First-principles data

According to DFT-HSE06, an Ag-on-Hf substitution (AgHf) in monoclinic hafnium oxide (charge 0, spin 1/2, about C1 symmetry, nucleus: Hf with 7 O at 2.07 to 2.16 Å, 2.07 Å from the atom with the most spin) has a N↑ − N↓ in the atom's Voronoi cell of -0.017 electrons, a N_s↑ − N_s↓ in the atom's PAW sphere of -0.001 electrons, a p-orbital spin population in the atom's PAW sphere of -0.001 electrons and a N_d↑ − N_d↓ in the atom's PAW sphere of -0.017 electrons.

According to PBEsol on HSE06 geometries, a Mo-on-Si substitution (MoSi) in 4H-silicon carbide (4H polytype, charge 0, spin 1, on the quasi-cubic site of Si, about C3v symmetry, nucleus: Si with 4 C at 1.87 to 1.90 Å, 3.04 Å from the atom with the most spin, mean of 3 alike) has a N↑ − N↓ in the atom's Voronoi cell of 0.021 electrons.

At the DFT-HSE06 level, a Ni-on-Si substitution (NiSi) in sinoite (disilicon dinitride oxide) (charge -1, spin 3/2, about C1 symmetry, nucleus: Si with 1 O at 1.63 Å and 3 N at 1.69 to 1.73 Å, 3.05 Å from the atom with the most spin) shows a N↑ − N↓ in the atom's Voronoi cell of 0.010 electrons, a p-orbital spin population in the atom's PAW sphere of 0.001 electrons and a N_d↑ − N_d↓ in the atom's PAW sphere of 0.005 electrons.

According to DFT-HSE06, F on O's site next to Y on Zr's site in monoclinic ZrO2 in P21/c (charge -1, spin 1/2, on the O site with 3 Zr at a mean 2.09 Å, about C1 symmetry, nucleus: Zr with 7 O at 2.05 to 2.29 Å, 5.71 Å from the atom with the most spin) has a N↑ − N↓ in the atom's Voronoi cell of 0.009 electrons, a N_s↑ − N_s↓ in the atom's PAW sphere of 0.002 electrons and a N_d↑ − N_d↓ in the atom's PAW sphere of 0.007 electrons.